Simulation summary

| crystal | symmetry | case | theory | result |
|---|---|---|---|---|
| N₃S₂SeTa₃ | Pmmn | - | B3LYP | cell volume per atom 30.0 Å^3/atom |
| Co₂Rh | I4/mmm | (110)-oriented surface | r2SCAN | surface energy 2.34 J/m² |